| Crystal | Space group | Functional | Result | experiment |
|---|---|---|---|---|
| Yb2Ag7 | Cmcm | r2SCAN | mass density 10.10 g cm⁻³; formation energy with respect to competing phases -29 meV atom⁻¹; energy of cohesion 2.91 eV atom⁻¹; DOS(E_F) 0.57 per eV per atom | - |
| (HF)₃(NF₃) | P2₁ | r2SCAN+D3 | mass density 1.87 g cm⁻³; formation energy with respect to competing phases 9 meV atom⁻¹ | - |
| K4PtH6 | R-3m | r2SCAN | mass density 2.05 g cm⁻³; formation energy with respect to competing phases 68 meV atom⁻¹; energy of cohesion 2.45 eV atom⁻¹; DOS(E_F) 0.20 per eV per atom | - |
| Ag₂SeO₃ (silver(I) selenite) | Cm | rev-vdW-DF2 | mass density 6.00 g cm⁻³; formation energy with respect to competing phases 64 meV atom⁻¹ | Ag2SeO3 (P21/c): density = 5.93 g/cm³ (298 K) |